Computed values

crystal, symmetry, system, theory, result
CuIn3Sb2S2, P-4m2, -, DFT-LDA, lowest optical phonon at the zone centre (negative if imaginary) 27.14 cm⁻¹
IO2SbSn, I4mm, -, DFT (PBEsol), elastic constant C33 45.48 GPa; elastic constant C44 24.88 GPa; Poisson's ratio (Hill average) 0.262; longitudinal speed of sound in a polycrystal 3.673 km/s; transverse speed of sound in a polycrystal 2.087 km/s; elastic Debye temperature 253.9 K
Zn6S2TeSe3, P1, "+1.5% uniaxial strain along [001], other dimensions held", MACE-MPA-0 (machine-learned potential), "energy relative to the unstrained cell 1.602 meV/atom; uniaxial stress, positive in tension 1.449 GPa"
HTeY, P-6m2, -3.6% uniaxial strain along [0001], MS-PBEl, theoretical smallest direct gap 1.683 eV